Calculated properties

Ni2CoSe6 [Pbca]
functional: r2SCAN
volume: 18 Å³/atom

GaGe2As [Pmn21]
functional: r2SCAN
volume: 23 Å³/atom